Calculated properties

[DFT-r2SCAN] RuAl (Pm-3m), Cu-O pair (Cu on Ru's site and interstitial O), CsCl type structure, 108-site supercell, 4.71 Å apart, sharing no host neighbours, O beside 2 Al and 3 Ru: shortest O-Al distance = 1.81 Å